First-principles data

At the DFT-r2SCAN level, testibiopalladite (PdSbTe) shows a G of 36 GPa and a Young's modulus E of 95 GPa.
According to DFT-r2SCAN, BaPdSn₃ [I4mm] has a formation enthalpy of -0.67 eV atom⁻¹.
According to DFT-r2SCAN, Sc₆FeAs₂ [P-62m] has an atomic volume of 20.0 Å^3/atom.
According to DFT-r2SCAN, SrMgP₂O₇ [P2₁/c] has a formation enthalpy of -2.90 eV atom⁻¹.
At the r²SCANh level, Ca₂NbO₄ [Pbca] shows a maximum local moment m_max of 0.42 μ_B, a magnetization of 0.00 T and a ferromagnetic stabilization energy relative to the lowest competing magnetic order of -27 meV per magnetic atom.
According to DFT-r2SCAN, V₃Cr₂B₆ [Cmmm] has a ρ of 5.82 g/cc, an energy relative to competing phases of 16 meV per atom, a cohesive energy of the solid of 5.98 eV atom⁻¹ and a N(EF) of 0.50 per eV per atom.
At the DFT-r2SCAN level, Y3Co3Ga8 [Immm] shows a net spin moment of 0.00 μB/atom.
According to r²SCANh, LuInO₃ [P6₃cm] has a net spin moment of 0.00 μB/atom.
According to DFT-r2SCAN, ZrTi2Ni9 [R-3m] has a formation enthalpy of -0.44 eV atom⁻¹.
According to DFT-HSE06, CeHf₃O₈ [P-1] has a calculated Eg^dir of 3.94 eV.
At the derived from DFT (r²SCAN) level, CsY₂CuS₄ [Cmcm] shows a band gap of the r2SCAN starting point for G0W0 of 1.26 eV.
According to DFT-r2SCAN, the (100) surface of ScF3 [Pm-3m] (remark: may be polar) has an E_surf of 2.08 J/m^2.
At the HSE06+D3 level, YPO4·2H2O [C2/c] shows a formation enthalpy of -2.16 eV atom⁻¹.
At the DFT-r2SCAN level, NbSbO₅ [C2/c] shows a K0 of 203 GPa.
At the optB86b-vdW level, HfHg [P4/nmm] shows an atomic volume of 21.2 Å^3/atom.
According to derived from r²SCAN and from AFQMC on cohesion (with the RPA's size correction), In₂Ti₂O₇ [C2/m] has a cohesive energy per unit volume (AFQMC) of 0.4123 eV/Å³.
According to DFT-r2SCAN, WAl₆Ge [Pm-3] has a net spin moment of 0.00 μB/atom.
At the r²SCAN, at 300 K with vibrations level, Ni₂PdP [Cmcm] shows a phonon-corrected volume V at 300 K from the r2SCAN meta-GGA of 11.99 Å^3/atom.
According to DFT-r2SCAN, TiGe [Pnma] has an atomic volume of 16.0 Å^3/atom.
According to DFT-r2SCAN, a (02-21)-oriented surface of CoV₂F₉ [P-3m1] has a work function of 6.31 eV.
At the DFT-r2SCAN level, a (112)-oriented surface of HfV₂Ga₄ [I4/mmm] shows a work function of 4.45 eV.
According to r²SCAN+rVV10, L21 ScPd₂In has an atomic volume of 17.2 Å^3/atom.
According to DFT-r2SCAN, GeMoO4 [I41md] has a ρ of 6.19 g/cc, an energy relative to competing phases of 83 meV per atom and a cohesive energy of the solid of 5.36 eV atom⁻¹.
At the DFT-r2SCAN level, UCu₂P₂ [P-3m1] shows a net spin moment of 0.00 μB/atom.
According to r²SCAN+rVV10, Ba3Y4O9 [R32] has a formation enthalpy of -3.52 eV atom⁻¹.
At the DFT-HSE06 level, ordered CaSe₀.₂₅S₀.₇₅ [Pm-3m] shows a calculated Eg^dir of 3.29 eV.
According to diffusion Monte Carlo on cohesion (with LDA's fixed nodes), Na6Be8O11 [P-1] has an E_coh (DMC) of 5.05 eV atom⁻¹.
According to PBEsol+DMFT at 600 K with a fixed double counting, MnFe4 [Fmmm] has a proportion of states on the magnetic ions at the poorer edge of the DMFT band gap, defined as 0 if the gap is absent or set by a broad band of 0.00 % and a DMFT average long-lived local moment per Mn atom of 2.74 μ_B.
According to DFT-HSE06, LiSiB [P6₃mc] has a calculated band-gap energy of 1.31 eV.
According to DFT-r2SCAN, fluorite-type PtGa₂ [Fm-3m] has a relative total energy ΔE of the rutile structure of 175 meV per atom.
According to AFQMC on cohesion (with the RPA's size correction), MgZnO2 [P3m1] has an AFQMC cohesive energy of 4.45 eV atom⁻¹ and a proportion of the cohesion energy arising from correlation effects of 34 %.
According to DFT-r2SCAN, a (101)-oriented surface of Ca₂Pd₄Ge₃ [Cmce] has an E_surf of 0.94 J/m^2.